Q: What does MACE-MPA-0 (machine-learned potential) give for MgCd6O7 (Imm2)?
A: The B0 is 92 GPa.

Task: estimate the HISS result for Sn2Ni2ScLa (P-3m1) (under +2.25% shear between [11-20] and [0001]).
Answer: calculated energy band gap 0.00 eV

Task: estimate the DFT-LDA result for FeSi2 (Fm-3m).
Answer: N(E) within ~0.2 eV of EF 0.844 states/eV per atom and Fermi-surface average of vF 4.189 10⁵ m/s

Q: What does PET-OMat-S (machine-learned potential) give for Pt3Nb (Pm-3m) (remark: without LO-TO splitting)?
A: The highest-frequency Γ mode without LO–TO splitting is 158 cm⁻¹.